Simulation summary

| Crystal | Space group | Case | Method | Remark | Result |
|---|---|---|---|---|---|
| hydroxyl-covered monoclinic HfO₂(-111) with OH densities of 2.3 nm⁻² (terminal) and 2.3 nm⁻² (bridging) | - | O atom (bonded to C, and to Hf of the surface) of intact adsorbed acetic acid, θ = 0.76 nm⁻² | r2SCAN on r2SCAN+rVV10 geometries | at best metastable, as a reacted form is lower | ground-state partial charge on O from Bader analysis -1.27 e; q_Bader(O) with the core hole (hole charge included) -0.73 e; change in adsorbate Bader electron population from the ground state to the core-hole state (overestimates electron transfer) 0.16 |
| hydroxylated monoclinic ZrO₂(-111) surface (4.5 bridging OH/nm²) | - | surface O atom (bonded to 3 Zr, and to Si of the adsorbate; 0.8 Å below the adsorbate-free surface's top heavy atom) beside reacted SiHCl3 (split into Cl2HSi (on O and Zr) and Cl (on Zr)), θ = 0.75 nm⁻² | r2SCAN on r2SCAN+rVV10 geometries | other products may be lower | ground-state partial charge on O from Bader analysis -1.50 e; q_Bader(O) with the core hole (hole charge included) -0.91 e |
| rutile SnO₂ | P4₂/mnm, no. 136 | oxygen vacancy complexed with substitutional aluminum on the tin site, net charge +1 e | r2SCAN meta-GGA | - | ⟨q_Bader⟩ over 2 O atoms at 3.6 Å from the defect centre -1.27 e; Q_O (Bader, single atom at r = 3.7 Å from the defect centre) -1.25 e; Q_O (Bader, single atom at r = 5.1 Å from the defect centre) -1.28 e |
| quartz (SiO₂) | P3₂21, no. 154 | silicon vacancy complexed with substitutional carbon on the silicon site, net charge 0 e | r2SCAN meta-GGA | - | Bader charge on a single O atom at 1.5 Å from the defect centre, the lower of 2 distinct values there -0.46 e; Bader charge of one O atom 1.5 Å from the defect center (higher value of the 2 types at that distance) -0.04 e; Q_O (Bader, single atom at r = 1.7 Å from the defect centre) -1.59 e; Q_O (Bader, single atom at r = 1.8 Å from the defect centre) -0.84 e; Q_Si (Bader, single atom at r = 2.6 Å from the defect centre) 3.22 e; Q_Si (Bader, single atom at r = 2.9 Å from the defect centre) 3.22 e |